LiGe2H3O5 (P1, #1) by PBEsol => formation energy -1.28 eV per atom
SnCdS2 (R-3m, #166) by PBEsol => formation energy -0.50 eV per atom
CsGaSe2 (C2/c, #15) by PET-OMat-S+D3(BJ) (machine-learned potential) => formation energy -0.98 eV per atom
InPdCu2Sn8 (I4/mmm) by MACE-MPA-0 (machine-learned potential) => formation energy -0.04 eV per atom
Zr6Nb (R-3, #148) by MACE-MPA-0 (machine-learned potential) => formation energy 0.06 eV per atom
TaAgCu2 (P4/mmm, #123) by OFR2 => formation energy 0.13 eV per atom
CoBiSe (Pmn2_1, #31) by mBEEF => formation energy -0.17 eV per atom
Sr3CaMg2Se6 (C2, #5) by PBEsol => formation energy -1.74 eV per atom
W2InGaO8 (Imm2, #44) by r2SCAN => formation energy -2.00 eV per atom
Ba3SrCa2S6 (Cm, #8) by vdW-DF => formation energy -2.48 eV per atom
CaSbO2Cl (P2_1/m, #11) by LDA => formation energy -2.25 eV per atom
Ca4IrRhAg2N2 (I4/mmm, #139) by LDA (remark: doubtful: it includes the strain energy of another functional's geometry) => formation energy -0.69 eV per atom